crystal & space group & theory & K0 [GPa] \\
\hline
Ba₂CuO₂Se & P4/mmm, #123 & r2SCAN & 69 \\